Ru-for-Ti substitution in amorphous Ti$_{35}$Al$_{15}$N$_{50}$, mean across local environments, one per site by PBEsol on r2SCAN geometries (remark: not checked against measurements; a learned potential made the glass; some hops don't start from their lowest state; only 2 sites gave a value; sites were chosen for an easy hop of the host's atom) => attractive interaction energy with a neighbouring Ti vacancy (negative if repulsive) -0.16 eV, excess activation energy of vacancy-mediated hopping over Ti's own (hop barrier difference less vacancy binding) 0.41 eV
Ag on Ti's site in amorphous Ti42Si8N50, mean over sites by RPBE on r2SCAN geometries (remark: not checked against measurements; a learned potential made the glass; some hops differ from the host atom's; sites were chosen for an easy hop of the host's atom) => attractive interaction energy with a neighbouring Ti vacancy (negative if repulsive) -0.02 eV
W on Ti's site in amorphous Ti38B25N37, mean over sites by r2SCAN (remark: not checked against measurements; a learned potential made the glass; sites were chosen for an easy hop of the host's atom) => attractive interaction energy with a neighbouring Ti vacancy (negative if repulsive) -0.14 eV
Ru-for-Ti substitution in amorphous Ru$_{50}$Ti$_{50}$, mean across local environments, one per site by r2SCAN (remark: not checked against measurements; a learned potential made the glass; only 1 site gave a value; sites were chosen for an easy hop of the host's atom) => attractive interaction energy with a neighbouring Ti vacancy (negative if repulsive) 0.10 eV, vacancy exchange barrier with a neighboring Ti vacancy 1.40 eV
B on Ti's site in amorphous Ti42C17N41, mean over sites by RPBE on r2SCAN geometries (remark: not checked against measurements; a learned potential made the glass; some hops differ from the host atom's; sites were chosen for an easy hop of the host's atom) => attractive interaction energy with a neighbouring Ti vacancy (negative if repulsive) 0.37 eV, excess activation energy of vacancy-mediated hopping over Ti's own (hop barrier difference less vacancy binding) 0.40 eV
Rh-for-Ti substitution in amorphous Ru$_{50}$Ti$_{50}$, mean across local environments, one per site by r2SCAN (remark: not checked against measurements; a learned potential made the glass; only 1 site gave a value; sites were chosen for an easy hop of the host's atom) => attractive interaction energy with a neighbouring Ti vacancy (negative if repulsive) 0.09 eV, vacancy exchange barrier with a neighboring Ti vacancy 1.12 eV
Al-for-Ti substitution in amorphous TiB$_{2}$, mean across local environments, one per site by r2SCAN (remark: not checked against measurements; a learned potential made the glass; sites were chosen for an easy hop of the host's atom) => attractive interaction energy with a neighbouring Ti vacancy (negative if repulsive) 0.11 eV
Y-for-Ti substitution in amorphous TiN, mean across local environments, one per site by RPBE on r2SCAN geometries (remark: not checked against measurements; a learned potential made the glass; sites were chosen for an easy hop of the host's atom) => attractive interaction energy with a neighbouring Ti vacancy (negative if repulsive) 0.34 eV, vacancy exchange barrier with a neighboring Ti vacancy 0.91 eV, excess activation energy of vacancy-mediated hopping over Ti's own (hop barrier difference less vacancy binding) -0.58 eV
Li-for-Ti substitution in amorphous Ti$_{42}$C$_{17}$N$_{41}$, mean across local environments, one per site by PBEsol on r2SCAN geometries (remark: not checked against measurements; a learned potential made the glass; only 2 sites gave a value; sites were chosen for an easy hop of the host's atom) => attractive interaction energy with a neighbouring Ti vacancy (negative if repulsive) -0.03 eV, vacancy exchange barrier with a neighboring Ti vacancy 0.37 eV, excess activation energy of vacancy-mediated hopping over Ti's own (hop barrier difference less vacancy binding) -0.99 eV
Mo on Ti's site in amorphous Ti38B25N37, mean over sites by RPBE on r2SCAN geometries (remark: not checked against measurements; a learned potential made the glass; sites were chosen for an easy hop of the host's atom) => attractive interaction energy with a neighbouring Ti vacancy (negative if repulsive) -0.18 eV
Ru-for-Ti substitution in amorphous TiB$_{2}$, mean across local environments, one per site by PBEsol on r2SCAN geometries (remark: not checked against measurements; a learned potential made the glass; some hops differ from the host atom's; sites were chosen for an easy hop of the host's atom) => attractive interaction energy with a neighbouring Ti vacancy (negative if repulsive) 0.01 eV, excess activation energy of vacancy-mediated hopping over Ti's own (hop barrier difference less vacancy binding) -0.09 eV
Na-for-Ti substitution in amorphous TiSi, mean across local environments, one per site by PBEsol on r2SCAN geometries (remark: not checked against measurements; a learned potential made the glass; sites were chosen for an easy hop of the host's atom) => attractive interaction energy with a neighbouring Ti vacancy (negative if repulsive) 0.31 eV
Y-for-Ti substitution in amorphous Ti$_{42}$C$_{17}$N$_{41}$, mean across local environments, one per site by RPBE on r2SCAN geometries (remark: not checked against measurements; a learned potential made the glass; some hops differ from the host atom's; sites were chosen for an easy hop of the host's atom) => attractive interaction energy with a neighbouring Ti vacancy (negative if repulsive) 0.87 eV
Bi on Ti's site in amorphous Ti42C17N41, mean over sites by RPBE on r2SCAN geometries (remark: not checked against measurements; a learned potential made the glass; some hops differ from the host atom's; sites were chosen for an easy hop of the host's atom) => attractive interaction energy with a neighbouring Ti vacancy (negative if repulsive) 1.14 eV, excess activation energy of vacancy-mediated hopping over Ti's own (hop barrier difference less vacancy binding) -1.77 eV
Ru-for-Ti substitution in amorphous TiSi, mean across local environments, one per site by r2SCAN (remark: not checked against measurements; a learned potential made the glass; some hops differ from the host atom's; sites were chosen for an easy hop of the host's atom) => attractive interaction energy with a neighbouring Ti vacancy (negative if repulsive) -0.17 eV, excess activation energy of vacancy-mediated hopping over Ti's own (hop barrier difference less vacancy binding) 0.13 eV
Rh-for-Ti substitution in amorphous Ti$_{42}$C$_{17}$N$_{41}$, mean across local environments, one per site by r2SCAN (remark: not checked against measurements; a learned potential made the glass; sites were chosen for an easy hop of the host's atom) => attractive interaction energy with a neighbouring Ti vacancy (negative if repulsive) -0.08 eV, vacancy exchange barrier with a neighboring Ti vacancy 1.12 eV, excess activation energy of vacancy-mediated hopping over Ti's own (hop barrier difference less vacancy binding) -0.09 eV